Simulation summary

Task: estimate the optB88-vdW//rev-vdW-DF2 result for HCOO adsorbed on Ru(0001) precovered with 1.3 PhEt per nm² (1.59 nm² cell, PhEt: ethylbenzene) (remark: the same calculation in rev-vdW-DF2 missed its lab check on clean surfaces; the clean surface's cell may differ in width).
Answer: change in adsorption energy from the clean surface (positive if weaker) -0.12 eV

Q: What does r²SCAN give for antipolar orthorhombic (Pbca) Hf0.5Zr0.5O2 with Ga on 6.25% of the cation sites and F on 3.12% of the anion sites (stress-free, one quasi-random Hf15Zr15Ga2O62F2 cell) (remark: not checked against measurements)?
A: The shortest edge of the pseudocubic cell is 5.012 Å, the middle edge of the pseudocubic cell is 5.078 Å and the longest edge of the pseudocubic cell is 5.237 Å.

Task: estimate the RPBE on rescaled rev-vdW-DF2 geometries result for outward H diffusion at Ir(111) (weakest-bound of 9 H adatoms per supercell (15.5 atoms/nm²), from its preferred site 2.15 to 4.3 Å below the surface to its preferred subsurface site in the top 2.15 Å, others still adsorbed) (remark: not checked against measurements).
Answer: overall barrier (without zero-point energy) 0.26 eV

Q: What does r2SCAN on HSE06 geometries give for a B_Ge center in α-quartz germanium(IV) oxide (P3121, No. 152) (charge 0, spin 1/2, about C1 symmetry, nucleus: O with 2 Ge at 1.74 to 1.75 Å, 2.89 Å from the atom with the most spin) (remark: in a test radical the isotropic part was over 25% off the all-electron value)?
A: The isotropic ¹⁷O hyperfine coupling a is -9.33 MHz and the axial ¹⁷O hyperfine coupling b (A∥ = a + 2b) is -3.27 MHz.

Task: estimate the rev-vdW-DF2//r2SCAN+rVV10 result for tricarbonyl(trimethylenemethane)ruthenium adsorbed on a full inhibitor layer of 3-hexyne (bound by hexyne → C6H9* + ½ H2; 3.4 per nm²), less one molecule per cell, on clean (0001) facet of Co (1.47 nm² of surface per supercell) (remark: not checked against measurements; the reference layer relaxed to a lower form).
Answer: molecular adsorption energy (negative if bound) -0.74 eV

Q: What does PBEsol + Landauer transport give for the asymmetric 48.2° grain boundary (5 -7 1)/(-1 -1 1) (Σ15) in CsCl-type IrAl (remark: the same calculation in r2SCAN missed its lab check on pure metals' clean boundaries; may not be converged)?
A: The specific resistance is 7.36 fΩ m², the mean electron reflection probability (incident from the (5 -7 1) grain) is 71.0 %, the mean electron reflection probability (incident from the (-1 -1 1) grain) is 69.7 % and the Landauer conductance per area is 0.09560 ×10¹⁵ S/m².

Q: What does r2SCAN with semicore states give for an O atom (bonded to 1 In and 3 Zn at 1.97 to 2.20 Å) in amorphous InGaZnO4 cooled from the melt at 270 K/ps (undefected host, quenched structure no. 4) (remark: such values missed their lab check; a learned potential made the glass)?
A: The quadrupole coupling C_Q of ¹⁷O is 2.21 MHz.

Task: estimate the LAK + defect scattering theory result for Al on Sc's site in ScAl (Pm-3m) (remark: not checked against measurements; may not be converged with the cell's size).
Answer: residual resistivity in the dilute limit 9.42 μΩ cm per at.%

Task: estimate the ωB97X-D3(BJ) result for gaseous LaHCl2⁻ (doublet, anion of: dichlorohydridolanthanum).
Answer: harmonic wavenumber (mode 1 of 6 in ascending order) 61 cm-1, harmonic wavenumber (mode 2 of 6 in ascending order) 187 cm-1, harmonic wavenumber (mode 3 of 6 in ascending order) 273 cm-1, harmonic wavenumber (mode 4 of 6 in ascending order) 279 cm-1, harmonic wavenumber (mode 5 of 6 in ascending order) 360 cm-1 and harmonic wavenumber (mode 6 of 6 in ascending order) 1217 cm-1

Q: What does HSE06 give for a Si dangling bond back-bonded to three Si atoms near the SiO2/Si(001) interface (located in Si, interface 2 at a distance of 0.8 Å) (remark: one site in one model)?
A: The net spin moment (charge state +1) is 0.00 μB, the length of the Si atom's shortest bond, to Si (charge state +1) is 2.296 Å and the intrinsic atomic orbital (IAO) charge of the Si atom (charge state +1) is 0.22 e.

Task: estimate the PBEsol result for a rutile cell of 8 TiO2 formula units with substitution of 1 Al for Ti and 1 F for O (lowest-energy arrangement considered, -2% biaxial epitaxial strain, (001) film, space group Cm, No. 8) (remark: not checked against measurements).
Answer: lowest zone-center optical phonon (24-atom cell, no LO-TO splitting) 64 cm-1 and highest zone-center optical phonon (24-atom cell, no LO-TO splitting) 838 cm-1

Q: What does r2SCAN+rVV10 give for a gain peak (mostly the symmetric C-H stretch of CH3 bonded to Ga) in the infrared difference spectrum (after less before, reacting groups only, field normal to the surface, 20 cm-1 line width) of the step O-H* + GaMe3 → O-GaMe2* + CH4 on α-cristobalite SiO2(101) slab bearing 4.9 single silanols (≡Si-OH) per square nanometer of surface (computational cell 1.6 nm² in area) (remark: not checked against measurements; the product may have lower forms)?
A: The infrared intensity gained (per cell, as that of one line of the same height) is 3.2 km/mol.